Computed values

At the r²SCAN-D4//ωB97X-D3(BJ) level, the insertion InF<sub>3</sub>(g) + SiF<sub>2</sub>(g) → In(SiF<sub>3</sub>)F<sub>2</sub>(g) shows an enthalpy change of the reaction at 298 K of -297.8 kJ/mol. At the harmonic transition-state theory on r²SCAN+rVV10//rev-vdW-DF2 level, the fragmentation of adsorbed CHCHCHCC into CHCHCC and CH adspecies on Al-terminated Ni<sub>2</sub>Al<sub>3</sub>(10-11) (remark: the same calculation in rev-vdW-DF2 missed its lab check on barriers) shows a base-10 logarithm of the forward reaction rate constant in s⁻¹ at 200 °C of -2.5, a base-10 logarithm of the forward reaction rate constant in s⁻¹ at 300 °C of 0.3, a base-10 logarithm of the forward reaction rate constant in s⁻¹ at 400 °C of 2.2 and a log₁₀(k_−1/s⁻¹), reverse step, per site with θ = 1 for each reacting adsorbate, T = 300 °C of -6.7. According to r²SCAN, vanadium impurity at the CSL Σ3 (112)[1-10] symmetric tilt boundary in face-centred cubic copper (solute coverage of one atom per 0.63 nm²) (remark: not checked against measurements) has a solute segregation energy at the fracture surface, lowest-energy site of both surfaces, relative to a substitutional site in bulk Cu (negative means attraction to the surface) of -0.07 eV. At the HSE06 on r²SCAN geometries level, a Ga atom (bonded to 4 O; 2.67 Å from the defect) at interstitial H (charge +1; as a hydroxyl; nearest metals Zn at 2.4 Å, Zn at 2.4 Å, In at 2.6 Å, Ga at 2.7 Å and In at 2.9 Å) in amorphous multicomponent oxide with In, Ga and Zn cations in a mole ratio of 5:1:6 (remark: such values missed their lab check; a learned potential made the glass) shows a quadrupole interaction constant C_Q of the ⁷¹Ga nucleus of 8.0 MHz. At the PBEsol on r²SCAN+rVV10 geometries level, a shorted capacitor of wurtzite ZnO (0001) between W(110) electrodes (8 cation planes thick, bcc W strained to fit the film, single domain) (remark: the same calculation in HSE06 missed its lab check; an interface reacted; sensitive to the k-mesh; a band edge is near the Fermi level in r2SCAN+rVV10, so carriers may spill into the film) shows an electron barrier Φ<sub>e</sub> at the interface with negative bound polarization charge of -0.94 eV, a φ<sub>Bn</sub> at the interface where P points from the film into the electrode of -0.77 eV, a hole barrier height for polarization directed away from the interface of 1.64 eV and a p-type SBH (polarization into the interface) of 1.47 eV. At the RPBE on rescaled rev-vdW-DF2 geometries level, a layer of N adatoms on Ni/Si-terminated NiSi(010) (b<a<c, N areal density 10.4 nm⁻²) (remark: the same calculation in rev-vdW-DF2 missed its lab check on pure metals) shows a ⟨E<sub>ads</sub>⟩ per N, reference NH<sub>3</sub>(g) − 3/2 H<sub>2</sub>(g), negative if exothermic of 0.61 eV. At the DD-PBE0 on HSE06 geometries level, a complex of B incorporated on the C sublattice and Mg incorporated on the Si sublattice in 4H-silicon carbide (4H polytype, charge 0, spin 1/2, on the hexagonal site of Si and the quasi-cubic site of C, about C1 symmetry, nucleus: C with 3 Si at 1.83 to 1.85 Å and 1 Mg at 2.07 Å, 3.43 Å from the atom with the most spin) (remark: this charge is never the stable one) shows an isotropic ¹³C hyperfine coupling constant of 10.6 MHz, an axial component b of the carbon-13 hyperfine tensor (A∥ = a + 2b) of 11.1 MHz and a N↑ − N↓ in the atom's Voronoi cell of 0.110 electrons. According to RPBE//rev-vdW-DF2, the reaction BH2OC(CH3)(CHC(CH3)(O))* → acac* + BH2* on Ru(0001) (acac: acetylacetonate) (remark: a lower, chelated state may have been missed) has an activation barrier relative to the adsorbed reactant of 1.01 eV.